Calculated properties

Formula; Symmetry; Case; Theory; Remark; Result
monoclinic HfO2; P21/c; F on O's site next to N on O's site, in its lowest form at each charge; hybrid DFT (HSE06); "the supercell may bias an open shell's anisotropy; unreliable, as a carrier is only weakly bound; not checked against measurements"; "minimum principal component of the elastic dipole tensor, charge state -1, Fermi level at the valence band maximum (positive for expansion) 1.3 eV; intermediate principal value of the force dipole tensor (elastic dipole, positive for dilation of the crystal) in the -1 charge state, E_F at the valence band top 1.9 eV; maximum principal elastic dipole, charge -1, E_F − E_VBM = 0 (positive for expansion) 9.4 eV"
splitting of the germanium–oxygen bond in GeH3-OH by an F⁻ ion in water; -; associative pathway, 3 additional explicit waters, etchant concentration 1 mol/L; DLPNO-CCSD(T)/CBS//B3LYP-D4 plus ωB97M-V/SMD solvation; this method missed its lab check; "Gibbs free energy of association of the separated reactants into the reactant complex at 25 °C 29.3 kJ/mol; ΔG(separated reactants → intermediate adduct) at 25 °C 46.2 kJ/mol; G(product complex) − G(separated reactants) at 25 °C 46.3 kJ/mol"
Ti; P63/mmc, hexagonal; cobalt interstitial; DFT (r2SCAN); not checked against measurements; impurity formation energy of Co with μ_Co = E_bulk(Co) 1.19 eV
ZrCl4 adsorbed on H-terminated 4H-SiC(0001), with one H on each top Si atom; -; molecularly adsorbed at 1.02 per nm²; r2SCAN+rVV10; -; "adsorbate charge state from Bader charge analysis (net charge, electron gain negative) -0.01 e; adsorption-induced vacuum level shift 0.05 eV"
bare NiSi(010), in the setting Pnma, whose b is the shortest axis; -; reaction aniline → C6H6N* + H* (by C-H scission), 1.13 nm² cell; r2SCAN+rVV10; "not checked against measurements; the slab has a lower form"; reaction energy before product desorption, relative to the separated reactants -2.17 eV
surface reaction TaI5(ads) + AlCl3(ads) → AlCl3I(ads) + TaI4(ads) on Al-terminated Al3Ta(110); -; -; RPBE//rev-vdW-DF2; this method puts whole depositions too far uphill; reaction energy with each species adsorbed separately -0.51 eV
bare NiAl(110); -; "surface Al atom (bonded to 8 Ni and 6 Al, and to N of the adsorbate; 2.0 Å below the adsorbate-free surface's top heavy atom) beside adsorbed atomic N, coverage 1.08 per nm²"; PBEsol ΔSCF on r2SCAN+rVV10 geometries; "its lab check passed, but had no case like this; a bond of the surface opens"; E_B(Al 2p3/2) − E_B(substrate Al 2p3/2) 0.39 eV
gaseous AsOF⁺; -; doublet, cation of: fluorooxoarsenic; ωB97X-D3(BJ); -; "harmonic frequency ω_1 (of 3 modes, lowest first) 251 cm⁻¹; harmonic frequency ω_2 (of 3 modes, lowest first) 784 cm⁻¹; harmonic frequency ω_3 (of 3 modes, lowest first) 829 cm⁻¹"